Computed values

| Formula | Space group | System | Theory | Remark | Substitution energy [eV] |
|---|---|---|---|---|---|
| Ti2AlC MAX phase | P63/mmc | Pb incorporated on the Ti sublattice, 1-in-16 replacement | r2SCAN meta-GGA | - | 5.04 |
| Ti4SnSiN2 | P-6m2 | As incorporated on the N sublattice, 1-in-8 replacement | r²SCAN+SOC | - | 4.24 |
| Cd2SnS2Se | P3m1 | As incorporated on the Se sublattice, 1-in-4 replacement | r²SCAN+SOC | doubtful: it includes the strain energy of another functional's geometry | 1.12 |
| Hf2NiP | P-1 | As substituting for P, 1 in 8 | r2SCAN meta-GGA | - | 0.75 |
| Cs2PtH4 | P42/mnm | Fe incorporated on the Pt sublattice, 1-in-4 replacement | HSE06 hybrid DFT | doubtful: it includes the strain energy of another functional's geometry | 3.04 |
| SrSnO3 | Cmcm | Pb incorporated on the Sn sublattice, 1-in-6 replacement | SOGGA | doubtful: it includes the strain energy of another functional's geometry | 2.54 |
| Al4Zr2C5 | C2/m | Co incorporated on the Al sublattice (site 2 of 2), 1-in-12 replacement | DFT (PBEsol) | doubtful: it relaxed to a cell whose proportions differ from the given one's by over 8% | 1.94 |
| W | Im-3m | Na substituting for W, 1 in 32 | r2SCAN meta-GGA | - | 3.87 |
| Ti2WAgAl8 | P4mm | Cd incorporated on the Al sublattice (next to 8 Al and 4 W), 1-in-16 replacement | MS2 | doubtful: it includes the strain energy of another functional's geometry | 0.79 |
| Cu2Al3 | P-3m1 | Zn substituting for Al (6-fold site), 1 in 18 | r2SCAN meta-GGA | - | -0.10 |
| La2Ni3Ga2 | P21/m | Al substituting for Ga, 1 in 8 | r²SCAN+SOC | doubtful: it includes the strain energy of another functional's geometry | 0.05 |
| A15 Ta3Au | - | In incorporated on the Au sublattice, 1-in-8 replacement | DFT (PBEsol) | - | 0.68 |
| NbAu2 | P6/mmm | Ga incorporated on the Nb sublattice, 1-in-9 replacement | HSE06 hybrid DFT | doubtful: it includes the strain energy of another functional's geometry | 1.18 |
| MgTl2SnS4 | I-42m | Bi incorporated on the Sn sublattice, 1-in-4 replacement | r2SCAN meta-GGA | - | 1.75 |
| FeSi2 | P4/mmm | In incorporated on the Si sublattice, 1-in-16 replacement | DFT (PBEsol) | - | 1.68 |
| SrLaNiO4 | Cmcm | Ti incorporated on the La sublattice, 1-in-4 replacement | BLYP | doubtful: it includes the strain energy of another functional's geometry | 0.73 |